formula; symmetry; method; calculated E_gap [eV]; measured
cadmium sulfide CdS; #160; rVV10; 0.90; CdS (hexagonal (greenockite)): band gap = 2.42 eV (direct)